Simulation summary

r²SCAN gives La2MgFeC (P4/mmm) an average Bader charge of La of 1.09 e, an average Bader charge of Mg of -0.36 e, an average Bader charge of Fe of -0.14 e and an average Bader charge of C of -1.68 e.
r²SCAN predicts that tetragonal Sr2ScPd4Ga3 (P-4m2, tetragonal) has an E_f of -0.8 eV atom⁻¹.